Compound  Symmetry  Case  Method  Energy of cleavage [J m-2]
SnGeS2  Pmc21  sheet, 5 layers  DFT (LDA)  0.66
1T-HfSe$_2$  -  freestanding sheet, layer number N = 1  PBE+D3(BJ)  0.43
PbSi$_3$C$_3$Sn  R3m  freestanding sheet, layer number N = 1  optB88-vdW  0.46
YCBr  C2/m  freestanding sheet, layer number N = 1  PBE+D3(BJ)  0.25
PbHfNP  R3m  freestanding sheet, layer number N = 1  PBE+D3(BJ)  0.70
2H-WS$_2$  -  freestanding sheet, layer number N = 1  optB88-vdW  0.45
Al$_2$TeSe  R3m  freestanding sheet, layer number N = 1  PET-MAD-S 1.6+D3(BJ) (machine-learned potential)  0.25
TiAsCl  P3m1  sheet, 1 layer  r2SCAN+rVV10  0.30